Simulation summary

Crystal & Symmetry & Theory & Result \\
\hline
Sc$_3$MgAl & Cmcm & r²SCAN & number of interstitial electrons per formula unit 0.36 \\
SrLaAgS3 & Pnma & HSE06 & calculated smallest direct gap 2.70 eV; calculated band gap in the presence of spin-orbit coupling 2.69 eV \\